First-principles data

| Crystal | Symmetry | Case | Theory | Result | lab value |
|---|---|---|---|---|---|
| pyrite IrTe2 | - | neutral Te-on-Ir antisite, 24-atom cell | PBE | density of states within about 0.4 eV of the Fermi level 0.595 states/eV per atom | - |
| ZrMo2O8 | - | ultrathin sheet | PBE | electron affinity 5.57 eV | - |
| ScBiAl2O6 | R3 | - | PBE | mean electronic relative permittivity 5.241; long-wavelength refractive index (mean over directions) 2.289; birefringence (extraordinary less ordinary index) -0.024 | - |
| SnGe2 | P-3m1 | (11-20) slab, 4.3 Å film, hydrogen-capped | PBE | surface energy relative to the bulk and H2 molecules 0.350 J/m² | - |
| B2 MgLi | - | (110) slab, 14.5 Å film | PBEsol | mean distance to the nearest neighbour 2.936 Å; distance between the film's outermost nuclei 12.51 Å; shortest distance between two atoms 2.906 Å | - |
| Ta2NbN3 | P-62m | (10-10) surface, 4.5 Å film | PBEsol | work function 4.61 eV | - |
| α-quartz BeF2 | P3121 | (0001) surface, 7.0 Å film | r2SCAN | surface energy 0.95 J/m² | - |
| W2GeSi3 | Cmmm | neutral W vacancy (next to 10 Si), 24-atom cell | PBEsol | mean outward shift of the defect site's first shell of neighbours -0.060 Å; largest shift of a host atom 0.071 Å | - |
| TiOBr | Pmmn | ultrathin sheet, 1 layer | LDA | work function 5.12 eV | - |
| alpha-LiAlO2 | - | - | PBEsol | lattice constant a 2.803 Å; lattice constant c 14.19 Å | a = 2.8, c = 14.216 Å (α) |
| WVO4 | P-6m2 | - | PBE+D3(BJ) | lattice constant a 2.787 Å; lattice constant c 9.815 Å | - |
| Li2ClBr | P4/mmm | (110) slab, 16.0 Å film | PBE | surface energy 0.08 J/m² | - |